Computed values

DFT (r2SCAN) predicts that Au3Ca2Ba (Cmmm, #65) has an unscreened Drude plasma energy of 5.15 eV, a minimum principal-axis bare plasma energy ħω_p,min of 4.97 eV, a lowest plasmon frequency of 10.27 eV, a −ε′/ε″ (633 nm) of 0.91, a solar absorptance of an opaque sample of 39 % and a luminous transmittance of a 10 nm thick film of 63 %.
DFT (r2SCAN) gives SrPd7Sn2P2 (C2/m) an unscreened Drude plasma energy of 3.99 eV, a minimum principal-axis bare plasma energy ħω_p,min of 2.79 eV, a lowest plasmon frequency of 12.94 eV, a −ε′/ε″ (633 nm) of 0.08, a solar absorptance of an opaque sample of 45 % and a luminous transmittance of a 10 nm thick film of 35 %.
DFT (r2SCAN) gives La2Ni5Ga3 (Ibam) an unscreened Drude plasma energy of 3.00 eV, a minimum principal-axis bare plasma energy ħω_p,min of 2.66 eV, a lowest plasmon frequency of 13.32 eV, a −ε′/ε″ (633 nm) of 0.41, a solar absorptance of an opaque sample of 37 % and a luminous transmittance of a 10 nm thick film of 27 %.
DFT (r2SCAN) predicts that NbGe (P213, #198) has an unscreened Drude plasma energy of 3.93 eV, a lowest plasmon frequency of 19.69 eV, a solar absorptance of an opaque sample of 47 %, a luminous transmittance of a 10 nm thick film of 24 % and an interband ε2 averaged over 800–2500 nm of 31.